Calculated properties

Crystal & System & Functional & Remark & Result \\
\hline
conversion of Ni(CH$_{3}$NC(CH$_{3}$)NCH$_{2}$) to Ni plus CH$_{3}$NC(CH$_{3}$)NCH$_{2}$ (all adsorbed) on a Ni$_{2}$Al$_{3}$(10$\bar{1}$1) slab terminated by Al atoms & - & rev-vdW-DF2 & this method missed its lab check; the saddle has no imaginary mode on a rigid slab & reaction barrier measured from the adsorbed reactant 0.67 eV \\
the reaction SiICH3* → CH3* + SiI* on Si-terminated ZrSi2(021) (axes c < a < b) & - & optB88-vdW//rev-vdW-DF2 & the same calculation in rev-vdW-DF2 missed its lab check & reaction barrier measured from the adsorbed reactant 1.39 eV \\
Ir(acac)(CO)$_{2}$* → Ir(acac)(CO)* + CO* on Ir(111) with 23.0 B per nm² preadsorbed & 1.61 nm² cell, acac: acetylacetonate & r2SCAN+rVV10//rev-vdW-DF2 & the same calculation in rev-vdW-DF2 missed its lab check on clean surfaces' barriers; the layer has a lower arrangement that the search missed; the barrier may be far too high, as the path may not begin at the reactant's lowest pose; the surface itself rearranges; the search may have missed a lower arrangement of the layer & reaction barrier measured from the adsorbed reactant 0.81 eV; E$_{TS}$ relative to the gas-phase reactant -2.02 eV \\
breakdown of HCOOH* into HCO* and OH* on an Mo(110) surface carrying a preadsorbed I layer of 5.3 atoms per nm² & cell cross-section 1.12 nm^2 & r2SCAN+rVV10//rev-vdW-DF2 & the same calculation in rev-vdW-DF2 missed its lab check on clean surfaces' barriers; the layer rearranges into a higher form than its reference, and a lower one may exist & reaction barrier measured from the adsorbed reactant 0.30 eV; reverse reaction barrier with respect to separately adsorbed products 1.65 eV; E$_{TS}$(covered) − E$_{TS}$(clean), both relative to the gas phase 0.87 eV \\
elementary step SiH$_{4}$* → SiH$_{3}$* + H* on the Si termination of NbSi$_{2}$(10$\bar{1}$2) at 5.2 nm⁻² I precoverage & cell cross-section 1.53 nm^2 & r2SCAN+rVV10//rev-vdW-DF2 & the same calculation in rev-vdW-DF2 missed its lab check on clean surfaces' barriers; the layer rearranges into a higher form than its reference, and a lower one may exist; the surface itself rearranges & reaction barrier measured from the adsorbed reactant 0.23 eV \\
reaction Ru(EtCp)(dmpd)* → Ru(cyclo[C(CH2CH3)CCHCHCH])(dmpd)* + H* on Ru(10-15) precovered with 1.2 dmpd per nm² & 1.69 nm² cell, dmpd: 2,4-dimethylpentadienyl & RPBE//rev-vdW-DF2 & the reactant is unbound in this method, so this means little & reaction barrier measured from the adsorbed reactant 0.37 eV \\
AlF$_{3}$* → AlF$_{2}$* + F* step on Al-terminated D0₂₃-ZrAl$_{3}$(110) & - & RPBE//rev-vdW-DF2 & - & reaction barrier measured from the adsorbed reactant 0.47 eV; E$_{TS}$ relative to the gas-phase reactant -1.26 eV \\
CH$_{2}$OH* → CHOH* + H* step on the (001) face of Al/Cu-terminated η2-CuAl, indexed with b < c < a & - & r2SCAN+rVV10//rev-vdW-DF2 & the same calculation in rev-vdW-DF2 missed its lab check & reaction barrier measured from the adsorbed reactant 1.91 eV \\
reaction IrCl(CO)3* → IrCl(CO)2* + CO* on Si-terminated IrSi(011) (axes b < a < c) precovered with 19.1 Ir per nm² & cell cross-section 1.57 nm^2 & r2SCAN+rVV10//rev-vdW-DF2 & the same calculation in rev-vdW-DF2 missed its lab check on clean surfaces' barriers; an adsorbed state may be short-lived; it may split as it lands; the top lies below the separated reactants or products & reaction barrier measured from the adsorbed reactant -0.01 eV \\
the reaction Al(EtCp)I2* → AlI2* + (EtCp)* on Al/Ir-terminated IrAl(110) & - & rev-vdW-DF2 & this method missed its lab check; an adsorbate's ring lies on the surface, and has nearly left its metal; further bonds break past the saddle & reaction barrier measured from the adsorbed reactant 0.70 eV \\
the reaction Si(CH3)2(N(C(CH3)(NCH(CH3)2))(CH(CH3)2))* → Si(CH3)(N(C(CH3)(NCH(CH3)2))(CH(CH3)2))* + CH3* on Co(0001) & - & RPBE//rev-vdW-DF2 & - & reaction barrier measured from the adsorbed reactant 1.36 eV \\
elementary step Ni(CH$_{2}$CHCH$_{2}$)$_{2}$* → Ni(CH$_{2}$CHCH$_{2}$)(CH$_{2}$CHCH)* + H* on the Si termination of NiSi$_{2}$(111) at 5.2 nm⁻² I precoverage & cell cross-section 1.15 nm^2 & rev-vdW-DF2 & this method missed its lab check on clean surfaces' barriers & reaction barrier measured from the adsorbed reactant 0.91 eV; E$_{TS}$ relative to the gas-phase reactant -0.89 eV; E$_{TS}$(covered) − E$_{TS}$(clean), both relative to the gas phase 0.66 eV \\
the reaction SiH2Cl2* → SiH2Cl* + Cl* on Si-terminated CoSi2(111) precovered with 9.0 Cl per nm² & 1.12 nm² cell & rev-vdW-DF2 & this method missed its lab check on clean surfaces' barriers; the surface itself rearranges; the barrier may be too high, as the path starts above the reactants' lowest state; may include a further rebuilding of the surface & reaction barrier measured from the adsorbed reactant 3.32 eV \\
elementary step *SiCl$_{3}$N(CH$_{3}$)$_{2}$ → *SiCl$_{2}$N(CH$_{3}$)$_{2}$ + *Cl on the Ni/Si-terminated (010) facet of NiSi in the cell setting with b < a < c & - & optB88-vdW//rev-vdW-DF2 & the same calculation in rev-vdW-DF2 missed its lab check & reaction barrier measured from the adsorbed reactant 0.29 eV; E$_{TS}$ relative to the gas-phase reactant -0.51 eV \\
splitting of adsorbed cod into adsorbed cyclo[CH$_{2}$CH$_{2}$CHCHCH$_{2}$CHCHCH] and adsorbed H on Rh(100) & cod: 1,5-cyclooctadiene & optB88-vdW//rev-vdW-DF2 & the same calculation in rev-vdW-DF2 missed its lab check & reaction barrier measured from the adsorbed reactant 0.21 eV; E$_{TS}$ relative to the gas-phase reactant -2.07 eV \\
cleavage of hydrogen from surface-bound CH$_{3}$CHCHC(CH$_{3}$)O, with CH$_{3}$CCHC(CH$_{3}$)O and H both staying adsorbed, on NiAl(100) terminated by aluminum & - & rev-vdW-DF2 & this method missed its lab check & reaction barrier measured from the adsorbed reactant 1.24 eV; E$_{TS}$ relative to the gas-phase reactant -2.12 eV \\